According to HSE06, rhombohedral cadmium gallate (No. 166) has a minimum vertical separation between the two lowest conduction bands near the CBM (HSE06, up to 5 eV) of 2.95 eV.
At the HSE06 level, Lu3YO6 (Ia-3) (carriers: electrons) shows a minimum vertical separation between the two lowest conduction bands near the CBM (HSE06, up to 5 eV) of 0.83 eV.
According to HSE06, orthorhombic ordered Mg0.7Zn0.3O (No. 65) has a minimum vertical separation between the two lowest conduction bands near the CBM (HSE06, up to 5 eV) of 2.10 eV.
According to HSE06, Nd2Ge3O9 (P-1) (carriers: electrons) (remark: without spin-orbit coupling) has a minimum vertical separation between the two lowest conduction bands near the CBM (HSE06, up to 5 eV) of 1.51 eV.
According to HSE06, orthorhombic zinc sulfate (No. 33) has a minimum vertical separation between the two lowest conduction bands near the CBM (HSE06, up to 5 eV) of 1.90 eV.
According to HSE06, Ca3MgCdO5 (P3m1) has a minimum vertical separation between the two lowest conduction bands near the CBM (HSE06, up to 5 eV) of 1.55 eV.
According to HSE06, Po4O4(SeO3)(TeO3)3 (P1) (carriers: electrons) has a minimum vertical separation between the two lowest conduction bands near the CBM (HSE06, up to 5 eV) of 0.43 eV.
At the HSE06 level, monoclinic Be1 O9 Si4 (No. 5) shows a minimum vertical separation between the two lowest conduction bands near the CBM (HSE06, up to 5 eV) of 1.53 eV.
At the HSE06 level, tetragonal Bi2 Cd1 O4 (No. 139) shows a minimum vertical separation between the two lowest conduction bands near the CBM (HSE06, up to 5 eV) of 2.72 eV.
At the HSE06 level, monoclinic As1 In3 P1 Sb1 (No. 8) (carriers: electrons) shows a minimum vertical separation between the two lowest conduction bands near the CBM (HSE06, up to 5 eV) of 1.74 eV.